DFT results

## conversion of Ta(NH3)I5* to Ta(NH2)(HI)I4* on N-terminated ε-TaN(10-11)
RPBE//rev-vdW-DF2 results
remark: the path may rise further; only an estimate, as no saddle converged; further bonds break past the saddle; the top lies below the separated reactants or products
activation energy (E_a) relative to the adsorbed reactant state: 0.81 eV

## the reaction Ru(tmm)(CO)2* → Ru(CO)2* + tmm* on Al/Ru-terminated RuAl(110), tmm: trimethylenemethane
r2SCAN+rVV10//rev-vdW-DF2 results
remark: the same calculation in rev-vdW-DF2 missed its lab check; the slab's lower magnetic state isn't used
activation energy (E_a) relative to the adsorbed reactant state: 0.72 eV

## the reaction SiH3Cl* → SiH2Cl* + H* on Si-terminated MnP-type RhSi(011) (axes b < a < c) precovered with 12.6 Si per nm², 1.58 nm² cell
r2SCAN+rVV10//rev-vdW-DF2 results
remark: the same calculation in rev-vdW-DF2 missed its lab check on clean surfaces' barriers; the search may have missed a lower arrangement of the layer
activation energy (E_a) relative to the adsorbed reactant state: 0.35 eV
reverse activation energy relative to the separately adsorbed products: 1.29 eV
transition-state energy referenced to the vapor-phase reactant: -0.02 eV

## elementary step *SiCl3CH3 → *SiCl2CH3 + *Cl on the Si/Ti-terminated (131) facet of TiSi2 (C54 structure, a < b < c)
optB88-vdW//rev-vdW-DF2 results
remark: the same calculation in rev-vdW-DF2 missed its lab check
activation energy (E_a) relative to the adsorbed reactant state: 0.26 eV
transition-state energy referenced to the vapor-phase reactant: -0.78 eV

## reaction Ni(Me-amd)2* → Ni(Me-amd)* + Me-amd* on Al/Ni-terminated NiAl(110) precovered with 4.9 CN per nm², 1.64 nm² cell, Me-amd: N,N'-dimethylacetamidinate
optB88-vdW//rev-vdW-DF2 results
remark: the same calculation in rev-vdW-DF2 missed its lab check on clean surfaces' barriers; the saddle has no imaginary mode on a rigid slab; the barrier may be too low, as DFT didn't follow the whole path
activation energy (E_a) relative to the adsorbed reactant state: 0.68 eV

## SiH2Cl2* → SiH2Cl* + Cl* on Ni/Si-terminated NiSi(111) with 1.7 preadsorbed CH2CHCH2 per nm², A = 1.16 nm²
RPBE//rev-vdW-DF2 results
remark: the saddle is mainly another motion than the bond's breaking; the reactant is unbound in this method, so this means little
activation energy (E_a) relative to the adsorbed reactant state: 0.38 eV

## bond-breaking step HCOOH* → COOH* + hydrogen adatom on ruthenium (0001) with a preadsorbed CH2CHCH2 density of 2.9 nm⁻², A = 1.02 nm²
RPBE//rev-vdW-DF2 results
activation energy (E_a) relative to the adsorbed reactant state: 0.86 eV
reverse activation energy relative to the separately adsorbed products: 1.10 eV
transition-state energy relative to that on the clean surface, both referenced to the gas phase: 0.55 eV

## MoOCl* dissociation to MoCl* and O* on Mo/Si-terminated t-MoSi2(110)
RPBE//rev-vdW-DF2 results
remark: the saddle has no imaginary mode on a rigid slab
activation energy (E_a) relative to the adsorbed reactant state: 1.43 eV

## the reaction Mo(acac)2* → Mo(CH3C(O)CHC(CH2)O)(acac)* + H* on Mo(111), acac: acetylacetonate
r2SCAN+rVV10//rev-vdW-DF2 results
remark: the same calculation in rev-vdW-DF2 missed its lab check
activation energy (E_a) relative to the adsorbed reactant state: 0.76 eV

## CH2CH(ads) → C2H2(ads) + H(ads) on the Ir(100) surface
r2SCAN+rVV10//rev-vdW-DF2 results
remark: the same calculation in rev-vdW-DF2 missed its lab check
activation energy (E_a) relative to the adsorbed reactant state: 0.22 eV

## decomposition CHCHCHCHCHCCHCH* → CHCHCHCHCCHCH* + CH* on CuAl(001) in its η2 phase (Al/Cu-terminated, axes b < c < a)
RPBE//rev-vdW-DF2 results
activation energy (E_a) relative to the adsorbed reactant state: 1.71 eV

## the reaction Ti(N(CH3)2)3* → Ti(N(CH3)2)2* + N(CH3)2* on Si/Ti-terminated Ti5Si3(0001)
rev-vdW-DF2 results
remark: this method missed its lab check; the program warned about an electronic state
activation energy (E_a) relative to the adsorbed reactant state: 0.37 eV